Compound  Space group  System  Theory  Remark  Result
amorphous Si3N4 with 4.3 NH2 and 4.3 NH per nm², carrying the product of N-H* + Ru(C6H6)(chd) → N-Ru(C6H6)(chd·H)*  -  reaction Ru(C6H6)(chd·H)* + H2 → Ru(chd·H)(H2)* + C6H6 (with the co-reactant's H-H bond parted), supercell area 1.16 nm², p_gas = 10 Pa  transition-state theory on rev-vdW-DF2//r2SCAN+rVV10  not checked against measurements; a lower path may exist; its edge-sharing tetrahedra may be unusually reactive; one patch of a glass that a learned potential made; the precursor's own reaction is doubtful; the slab has a lower form  log10 of the site-normalised net rate (s⁻¹) at 150 °C, parallel reactions not considered -1.9; log10 of the site-normalised net rate (s⁻¹) at 250 °C, parallel reactions not considered -1.0; log10 of the site-normalised net rate (s⁻¹) at 350 °C, parallel reactions not considered -0.3; log10 of the site-normalised net rate (s⁻¹) at 450 °C, parallel reactions not considered 0.2
Al(CH3)ClF on Al-terminated RuAl(100)  -  -  r2SCAN+rVV10//rev-vdW-DF2  the same calculation in rev-vdW-DF2 missed its lab check  E_ads (negative if bound) -2.54 eV; E_f [Al(s)/CH4(g)/HCl(g)/HF(g)/H2(g) references] -4.33 eV
H2O* on O-precovered Ru(10-15), 8.9 O nm⁻²  -  periodic surface cell of 1.35 square nanometres  rev-vdW-DF2  the layer rearranges into a higher form than its reference, and a lower one may exist; the search may have missed a lower arrangement of the layer  minimum adsorbate–surface O–Ru distance 2.17 Å; maximum O-H bond length within the adsorbate 1.00 Å
adsorption system of HNCO on hydroxylated Al2O3(0001) (α phase), 15.3 bridging OH nm^-2  -  adsorbed as the whole molecule, 0.73 per square nanometre  r2SCAN+rVV10  -  net charge of the adsorbed species by Bader partitioning -0.07 e; vacuum-level change caused by the adsorbate 0.64 eV
Hf adatom defect in free-standing monolayer MoSe2 (2H phase)  -  -  HSE06  the same atoms are lower as another defect; not checked against measurements  E_f^0 referenced to hcp hafnium 4.37 eV
single Pd atom on Te-deficient freestanding monolayer 1H-MoTe2, one Te atom removed from the top surface  -  adatom arriving from the upper side, at its relaxed position  r2SCAN+rVV10  -  Bader effective charge of Pd, positive for electron loss -0.36 e; Hirshfeld magnetic moment of Pd 0.00 μ_B; total spin moment of the cell 0 μ_B; minimum Pd–Mo separation 2.65 Å
a (110) superlattice of perovskite SrTiO3 and CaZrO3  -  1 and 1 cation planes in turn, stress-free, space group Ccc2, pseudocubic axes a ≤ b  r2SCAN+rVV10  not checked against measurements; omits the quantum motion that keeps real SrTiO3 non-polar  mean polar off-centring of titanium along the a axis 0.000 Å; b component of the average Ti polar displacement 0.000 Å; mean Ti polar displacement along the c axis 0.233 Å
reaction of AlF3 with HCOOH to form Al(HCOO)F2 and HF in the gas phase  -  -  transition-state theory with Eckart tunneling on ωB97M-V//ωB97X-D3(BJ)  this method missed its lab check on rates; overstated, as the saddle lies below the reactants; the pair may be trapped as a complex  log10 of the ratio of reaction rate to collision rate at 100 °C in the high-pressure limit 0.0; log10 of the ratio of reaction rate to collision rate at 200 °C in the high-pressure limit -0.2; log10 of the ratio of reaction rate to collision rate at 300 °C in the high-pressure limit -0.6; log10 of the ratio of reaction rate to collision rate at 400 °C in the high-pressure limit -1.1
step MoO2Br2* + Si* → MoO2Br* + SiBr* on the Si-terminated (112) facet of the tetragonal phase of MoSi2  -  -  r2SCAN+rVV10//rev-vdW-DF2  the same calculation in rev-vdW-DF2 missed its lab check  activation barrier with respect to the separately adsorbed reactants 0.87 eV
AlNi  Pm-3m  under [110] uniaxial compressive stress  r²SCAN  -  smallest eigenvalue ρv² of the acoustic tensor under 12% compressive strain 1.9 GPa
indium-doped wurtzite Al0.75Sc0.25N (12.5% of cation sites)  -  no applied stress, one SQS realization with cell contents Al30Sc12In6N48, uniformly poled (one domain)  LDA  not checked against measurements  C11 303 GPa; C12 147 GPa; C13 130 GPa; C33 235 GPa; C44 89 GPa
polar orthorhombic (Pca21) ZrO2 with Sn on 6.25% of the cation sites  -  stress-free, one quasi-random Zr30Sn2O64 cell, uniform polarization reversal through the tetragonal structure  r2SCAN+rVV10  this method missed its lab check; real films switch at far lower fields  homogeneous-switching coercive field from the path's steepest slope, forward 10.2 MV/cm; intrinsic coercive field from max. dE/dP along the path, backward switching 10.6 MV/cm
a-HfO2 with OH coverage of 6.7 nm⁻²  -  C atom (bonded to 2 O and C, and to O of the surface) of intact adsorbed CF3COOH, surface concentration Γ = 0.84 nm⁻²  r2SCAN+rVV10  one small patch, and a learned potential made the glass; at best metastable, as a reacted form is lower; a bond of the surface opens  shortest C–O bond 1.31 Å; longest C–O bond 1.53 Å; d(C–C) 1.54 Å; adsorbate–surface C–O bond length 1.37 Å; vertical distance above the highest heavy atom of the adsorbate-free surface -0.7 Å
wurtzite Al0.67Sc0.33N(0001) film sandwiched between Al-terminated RhAl(001) electrodes under short-circuit conditions  -  8 cation layers thick, ordered alloy with zigzag minority-cation chains, CsCl-type RhAl strained to match the film, abrupt interfaces, single domain  RPBE on r2SCAN+rVV10 geometries  the same calculation in r2SCAN+rVV10 missed its lab check; the electrode is strained by up to 5.3%; includes any change in the interface's bonding  change in electron barrier height on polarisation reversal (pointing away from the electrode minus towards it) -1.03 eV
antimonselite (Sb2Se3)  -  Si dopant on a Sb site (Si_Sb), 4c site, 5-fold coordinated by selenium, average site–Se distance 2.84 Å  r2SCAN+rVV10  -  nearest-neighbour Si–Se distance, charge state +1 2.26 Å; Δr(Si) from the lattice site, q = +1 0.99 Å
low-density amorphous InGaZnO4 (4.75 g/cm³)  -  O atom (neighbours Ga at 1.83 Å (which has 4 O), Ga at 1.85 Å (4 O), In at 2.18 Å (5 O), In at 2.40 Å (6 O); 2.96 Å from the defect) at interstitial H (charge -1; as H on metal; nearest metals Ga at 1.6 Å, In at 2.9 Å, Zn at 2.9 Å, In at 3.1 Å and Zn at 3.1 Å)  r²SCAN  such values missed their lab check; a learned potential made the glass; the structure isn't a minimum in HSE06; usually not the lowest form at this charge; includes a lasting rearrangement of the glass; the sign means little, as η is near 1  ¹⁷O QCC (C_Q) 2.52 MHz; electric field gradient asymmetry parameter 0.91
gas-phase dissociative ionization e⁻ + Ru(acac)(cod) → Ru(cod)⁺ + acac + 2 e⁻  -  acac: acetylacetonato, cod: 1,5-cyclooctadiene  B2GP-PLYP-D3(BJ)//ωB97X-D3(BJ)  not checked against measurements  thermochemical threshold at 0 K 10.52 eV
pair of neutral S and Pt atoms in vacuum  -  lowest electronic state found, head-on collision, vs. center-of-mass energy  scalar-relativistic MP2  not checked against measurements  apsis of the collision at 300 eV 0.829 Å; apsis of the collision at 1000 eV 0.593 Å
4H-CSi  -  Ti at an interstitial site (Ti_i), 4H polytype, charge +1, spin 3/2, about C3v symmetry, nucleus: C with 4 Si at 1.86 to 1.89 Å, 3.94 Å from the atom with the most spin, mean of 3 alike  HSE06  -  smallest-magnitude principal value of the ¹³C hyperfine tensor 4.25 MHz; middle principal component of the carbon-13 HFC tensor (ordered by magnitude) 4.43 MHz; ¹³C hyperfine principal value Azz (largest in magnitude) 5.28 MHz; core-polarization correction to the ¹³C Fermi-contact hyperfine coupling 0.01 MHz
OZn  -  pair made of an O vacancy and an O vacancy (V_O–V_O), total magnetic moment 0 μB for q = +2 and 1 μB for q = +1  DD-r2SCAN  one charge is never the lowest (negative U)  configuration-coordinate difference ΔQ between the q = +2 and q = +1 equilibrium geometries 6.12 amu^½ Å; largest single-atom relaxation between charge states +2 and +1 0.43 Å
an extra Mg atom in hydrogenated amorphous silicon nitride (SiN:H) with 20% H  -  charge 0, mean over cells  DD-PBE0 on r2SCAN geometries  not checked against measurements; the glass is a bond-switching model; the guest binds to a flaw of the glass in some cells; a lower path may be missing  barrier to diffuse 10 Å from its lowest-energy site 3.04 eV
amorphous In-Ga-Zn oxide (In:Ga:Zn = 4:1:1)  -  O atom (bonded to 3 In; 3.83 Å from the defect) at interstitial H (charge -1; as H on metal; nearest metals Zn at 1.7 Å, In at 2.1 Å, Ga at 2.2 Å, In at 3.2 Å and In at 3.7 Å)  r²SCAN  not checked against measurements; a learned potential made the glass; usually not the lowest form at this charge; includes a lasting rearrangement of the glass; without the cell's charged background, about 0.2 eV higher per unit of positive charge; with the core hole its sign may differ  initial-state O 1s core-level binding energy shift relative to the O average in the defect-free film -0.58 eV; ΔEB(O 1s, initial state) with respect to the same site in the defect-free cell 0.06 eV
P42/nmc-phase Hf0.5Zr0.5O2 whose cation sites are 12.5% Lu and whose O sites are 3.12% vacant, the vacancies compensating the dopant  -  stress-free, Hf14Zr14Lu4O62 SQS supercell, one configuration  HSE06 on r2SCAN+rVV10 geometries  the same calculation in r2SCAN+rVV10 missed its lab check  energy relative to the polar orthorhombic Pca2_1 phase -5.2 meV per formula unit
trifluoroacetylacetone (enol) adsorbed on bare Rh(111)  -  coverage 1.01 per nm², intact  r2SCAN+rVV10  -  deformation energy of the surface 0.30 eV; distortion energy of the adsorbate, E_dist,ads 1.99 eV; interaction energy between the distorted adsorbate and distorted surface -4.53 eV; nonlocal dispersion contribution to the adsorption energy -0.82 eV
gaseous GaCl2(CO)  -  name: carbonyldichlorogallium  ωB97M-V//ωB97X-D3(BJ)  not checked against measurements  adiabatic IP 7.49 eV
gas-phase dissociative electron attachment e⁻ + HfCp2(OH) → HfCp(OH) + Cp⁻  -  -  B2GP-PLYP-D3(BJ)//ωB97X-D3(BJ)  not checked against measurements  thermochemical threshold at 0 K 2.71 eV
PF3 adlayer on the Si-terminated NiSi2 (111) facet  -  periodic surface cell of 1.15 square nanometres  RPBE//rev-vdW-DF2  not checked against measurements  E_ads per adsorbate at 1.7 nm⁻² (average, negative = bound) 0.38 eV; E_ads per adsorbate at 2.6 nm⁻² (average, negative = bound) 0.35 eV
non-polar orthorhombic (Pbcn) Hf0.5Zr0.5O2 with Sb on 6.25% of the cation sites and compensating vacancies on 1.56% of the O sites  -  stress-free, one quasi-random Hf15Zr15Sb2O63 cell  r2SCAN+rVV10  -  effective CN of O 2.9; average bond length lav of O 2.090 Å
free-standing monolayer 2H-WS2 with N replacing S next to a vacancy of S in the opposite S plane  -  -  HSE06  not checked against measurements  formation energy for q = 0, chemical potentials from N2 gas and α-S 4.59 eV
bcc Mo(110) / Ta-terminated CuAl2-type Ta2Si(110) junction  -  stack given from the bottom upwards, 10:3 matched surface cells, coherency strain up to 2%, azimuthal misorientation 1° between successive crystals' close-packed rows  PBEsol + Landauer transport  the same calculation in r2SCAN missed its lab check on sharp joins of pure metals; an idealized interface  RA 2.90 fΩ m²; mean electron reflectance for upward incidence from the lower Mo 82.0 %; mean R for electrons entering the interface from the upper Ta2Si 46.4 %; area-normalised Landauer conductance, G/A 0.2217 ×10¹⁵ S/m²
pair of neutral Pd and Xe atoms in vacuum  -  energies in the center-of-mass system, classical scattering by the repulsive branch of the lowest state identified  scalar-relativistic r2SCAN  not checked against measurements  momentum transfer cross-section σmt at a collision energy of 100 eV 5.36 Å²; momentum transfer cross-section σmt at a collision energy of 300 eV 3.55 Å²; momentum transfer cross-section σmt at a collision energy of 1000 eV 2.02 Å²; momentum transfer cross-section σmt at a collision energy of 3000 eV 1.09 Å²
polar orthorhombic (Pca21) HfO2 with Ca on 3.12% of the cation sites and compensating vacancies on 1.56% of the O sites  -  (111) film at 0% biaxial strain, one quasi-random Hf31CaO63 cell, lowest unconstrained path found for polarization reversal in 32 formula units  PBEsol  not checked against measurements  energy barrier for polarization reversal 50.4 meV per formula unit